formula & space group & case & theory & remark & result & experiment \\
\hline
a-InGaZnO (In:Ga:Zn = 2:1:2) & - & O atom (bonded to 4 Zn; to 3 Zn without the defect; 3.45 Å from the defect) at an O vacancy (charge 0; the missing O was bonded to 2 In and 2 Zn; nearest metals In at 2.0 Å, In at 2.2 Å, Zn at 2.6 Å, Zn at 3.1 Å and In at 3.7 Å) & r²SCAN & such values missed their lab check; a learned potential made the glass; it may ionize in a larger cell & ¹⁷O C_Q 4.02 MHz; quadrupolar asymmetry parameter η$_{Q}$ 0.50 & - \\
F atom transfer from adsorbed WOF to the Si-terminated (112) surface of tetragonal WSi$_{2}$, leaving WO* & - & - & rev-vdW-DF2 & - & d(W–F) at the transition state for the bond being cleaved 2.12 Å; ν‡ (magnitude of the imaginary frequency, fixed slab) 175 1/cm; Q$_{ads}$^TS (Bader, net) -1.29 e; ZPE correction to the forward barrier -0.02 eV & - \\
3C-carborundum & - & carbon–hydrogen defect pair ($\mathrm{C_{Si}}$–$\mathrm{H_{i}}$), lowest formation energy configuration for each q & DD-r2SCAN & not checked against measurements & defect relaxation volume for q = 0 -3.0 Å^3; slope of the defect formation energy versus biaxial strain in the (001) plane (tensile positive) for charge state 0 58 meV/%; strain derivative of the defect formation energy for uniaxial stress along [110] (tensile strain positive), charge state 0, minimum over defect orientations -55 meV/%; strain derivative of the defect formation energy for uniaxial stress along [110] (tensile strain positive), charge state 0, maximum over defect orientations 116 meV/% & - \\
antipolar Pbca phase of ZrO$_{2}$ with Ni substituted on 6.25% of the cation sites and 3.12% of the O sites vacant for charge compensation & - & fully relaxed Zr$_{30}$Ni$_{2}$O$_{62}$ supercell, one special quasi-random structure & r²SCAN & not checked against measurements & shortest axis of the pseudocubic unit cell 5.039 Å; pseudocubic lattice parameter b$_{pc}$, with a$_{pc}$ ≤ b$_{pc}$ ≤ c$_{pc}$ 5.113 Å; longest pseudocubic lattice parameter 5.247 Å & - \\
one added water molecule (whole or as two hydroxyls) in amorphous In2O3 & - & at a site beside a void where it rests at charge 0 as two hydroxyls, with O bonded to In at 2.19 Å, In at 2.20 Å, In at 2.62 Å, and O bonded to In at 2.21 Å, In at 2.23 Å & HSE06 (relaxed in HSE06) & a learned potential made the glass; not checked against measurements, and a related check on crystals missed; one site in one model & energy of two hydroxyls relative to the intact molecule -0.33 eV & - \\
La-doped wurtzite Al$_{0.67}$Sc$_{0.33}$N with La on 16.7% of cation sites & - & (0001) film, biaxial strain ε = -3%, one quasi-random cation arrangement in an Al$_{24}$Sc$_{16}$La$_{8}$N$_{48}$ cell & GGA-PBEsol & not checked against measurements & longitudinal acoustic velocity along c (open circuit) 7.41 km/s & - \\
AlIr & Pm$\bar{3}$m & suspended (110)-oriented film, 0.64 nm in thickness,, slab of 3 atomic layers, ordered Cl adlayer (7.9 atoms/nm²) on the top surface, 300 K, transport along [1$\bar{1}$0] & RPBE on rescaled r2SCAN geometries & not checked against measurements; the adsorbed atoms are so close that they probably repel and overlap & conductance per unit width in the ballistic limit 3.40 G₀/nm; ballistic conductance per unit cross-sectional area 0.410 ×10¹⁵ S/m²; bulk-normalized ballistic conductance per area 1.28; σ/σ$_{bulk}$ in the constant relaxation time approximation with τ = τ$_{bulk}$ 0.569; ballistic conductance ratio G/G$_{clean}$ (same crystallographic direction) 0.479 & - \\
gaseous Ni(OAc)2⁻ & - & anion of: bis(acetato)nickel & ωB97M-V//ωB97X-D3(BJ) & - & spin multiplicity of the lowest electronic state 2 & - \\
theta-Al2O3 & C2/m & Mg on Al's site, in its lowest form at each charge & HSE & not checked against measurements & acceptor level (0/-) above E$_{v}$ 0.57 eV; shift per unit pressure of the (0/-1) defect level measured from the valence band edge, E$_{T}$ − E$_{V}$ -5 meV/GPa; ∂(E$_{CBM}$ − ε(0/-1))/∂P 50 meV/GPa & Al2O3 (phase not stated): defect level above the valence band = 0.7 eV (for Mg, acceptor on Al site, hole release energy) \\
an extra Ir atom in fluorosilicate glass (SiOF) with 7% F & - & charge -1, Fermi level at mid-gap, mean over cells' lowest sites & DD-PBE0 on r2SCAN geometries & not checked against measurements; the glass is a bond-switching model & E$_{sol}$ vs. isolated Ir atom 1.13 eV & - \\
solid Zr(C5Me5)(BH4)2Cl & - & molecular solid crystallizing in P21/c, primitive cell containing 4 formula units & PBE0-D4//rev-vdW-DF2 & the same calculation in rev-vdW-DF2 missed its lab check on differences between like compounds & electronic energy change on sublimation (no vibrational terms) 92.1 kJ mol⁻¹; heat of sublimation at 298 K (approximated as static energy − 2RT) 87.2 kJ mol⁻¹; static sublimation energy (D4 dispersion term only) 92.3 kJ mol⁻¹ & - \\
short-circuited CoSi$_{2}$(001)/Hf$_{0.5}$Zr$_{0.5}$O$_{2}$(001)/CoSi$_{2}$(001) capacitor with a ferroelectric Pca2_1 film and Si-terminated electrodes & - & thickness 10 cation planes, ordered alloy, CoSi$_{2}$ (fluorite structure) strained to the film, abrupt single-domain model, P relative to cubic fluorite & r2SCAN+rVV10 & this method missed its lab check; the electrode is strained by up to 5.1%; includes any change in the interface's bonding & electron barrier change ΔΦ$_{n}$ upon polarization switching (away from the electrode minus toward it) 0.05 eV; Δφ$_{Bn}$ on switching P from pointing toward the electrode to pointing away from it, scaled to the thick-film limit 0.05 eV; effective charge-screening length l$_{eff}$ 0.004 Å & - \\